Simulation summary

SnSi3O8 [C2]
functional: GGA-PBE
remark: without LO-TO splitting
top zone-centre optical mode: 1156 cm⁻¹